Computed values

According to DD-PBE0 on HSE06 geometries, a W–Mg defect pair (WHf–MgHf) in ordered Hf₀.₅Zr₀.₅O₂ [Pc] (polar orthorhombic phase, Hf and Zr in alternate (001) planes, charge +1, spin 1/2, about C1 symmetry, nucleus: Hf with 7 O at 2.02 to 2.28 Å, 2.28 Å from the atom with the most spin) (remark: the isotropic part lacks core polarization) has a ¹⁷⁷Hf isotropic hyperfine parameter a_iso of -14.4 MHz and a dipolar ¹⁷⁷Hf hyperfine coupling constant T (A∥ = a_iso + 2T) of -0.82 MHz.
According to binary-encounter-Bethe (BEB) theory on G0W0 levels//ωB97X-D3(BJ), gaseous TaH4 (name: tantalum tetrahydride) (remark: not checked against measurements) has a 50 eV total electron ionisation (EI) cross-section of 7.63 Å², a 70 eV total electron ionisation (EI) cross-section of 7.64 Å², a 100 eV total electron ionisation (EI) cross-section of 7.14 Å², a 200 eV total electron ionisation (EI) cross-section of 5.39 Å², a 500 eV total electron ionisation (EI) cross-section of 3.06 Å² and a 1000 eV total electron ionisation (EI) cross-section of 1.83 Å².
According to harmonic transition-state theory on r²SCAN+rVV10//rev-vdW-DF2, the surface reaction Si₃H₈(ad) → SiH₃SiHSiH₃(ad) + H(ad) on the Si termination of C54-TiSi₂(111) in the presence of 8.8 preadsorbed Br atoms per nm² (supercell area of 1.36 nm²) (remark: the same calculation in rev-vdW-DF2 missed its lab check on clean surfaces' barriers; the surface itself rearranges; the layer rearranges into a lower form than its reference; it may split as it lands; the layer has a lower arrangement that the search missed; counts from the reactant's rearranged layer; the top may be too high, as its layer is in a higher form than the reactant's; the search may have missed a lower arrangement of the layer; may include a further rebuilding of the surface; the layer is metastable) has a log₁₀ of the forward rate constant k_f (s⁻¹) at 200 °C of -11.7, a log₁₀ of the forward rate constant k_f (s⁻¹) at 300 °C of -7.7 and a log₁₀ of the forward rate constant k_f (s⁻¹) at 400 °C of -4.9.
According to rev-vdW-DF2, the band of the rock of CH3 bonded to Si (the lower in wavenumber of 2 such; 3 modes per cell) at the reacting site after the step SiMe3* → SiMe2* + Me* (earlier: SiMe3(NMe2) dissociates at its bond to NMe2) on clean Al(111) (1.1 nm² surface cell) (remark: not checked against measurements; the product may have lower forms) has an absolute IR intensity A per cell (E-field perpendicular to the surface) of 4.1 km/mol.